K$_2$Na$_2$OBr$_2$ (I4/mmm) was studied in GGA-PBEsol, where its volume equals 28 Å³/atom.